{"formula": "O on C's site near the interface of nitrided SiO2 on the polar faces of 4H-SiC", "case": "0.9 Å into 4H-SiC from interface 1, Si face (0001) of 4H-SiC against nitrided SiO2", "xc": "HISS", "remark": "one site in one model; the same calculation in HSE06 missed its lab check", "transition level above valence band of 4H-SiC (+2/+1) [eV]": 2.17, "transition level above valence band of 4H-SiC (+1/0) [eV]": 2.45}